MnNi4Al3 (No. 229); r2SCAN; density ρ: 6.48 g/cm3; E_compound − E_competing phases: 24 meV per atom; cohesion energy: 4.64 eV atom⁻¹; density of states at the Fermi level: 0.37 per eV per atom
Sc5HfN4 (No. 12); r2SCAN+rVV10; density ρ: 5.49 g/cm3; E_compound − E_competing phases: 54 meV per atom; cohesion energy: 6.46 eV atom⁻¹; density of states at the Fermi level: 0.33 per eV per atom
La3ScO6 (No. 148); r2SCAN; density ρ: 5.61 g/cm3; E_compound − E_competing phases: 44 meV per atom; cohesion energy: 7.00 eV atom⁻¹
σ-Ta11Al4; r2SCAN; density ρ: 13.45 g/cm3; E_compound − E_competing phases: 42 meV per atom; cohesion energy: 6.95 eV atom⁻¹; density of states at the Fermi level: 0.89 per eV per atom
Fe11Ru5 (No. 123); r2SCAN; density ρ: 9.20 g/cm3; E_compound − E_competing phases: 26 meV per atom; cohesion energy: 5.15 eV atom⁻¹; density of states at the Fermi level: 0.68 per eV per atom
Sr3RhSn3 (No. 12); r2SCAN; density ρ: 5.64 g/cm3; E_compound − E_competing phases: 29 meV per atom; cohesion energy: 3.67 eV atom⁻¹; density of states at the Fermi level: 0.52 per eV per atom
Sr24Hf5SiO36 (No. 147); r2SCAN; density ρ: 5.88 g/cm3; E_compound − E_competing phases: 94 meV per atom; cohesion energy: 5.93 eV atom⁻¹
Y6IrO12 (No. 148); r2SCAN; density ρ: 5.95 g/cm3; E_compound − E_competing phases: -24 meV per atom; cohesion energy: 6.73 eV atom⁻¹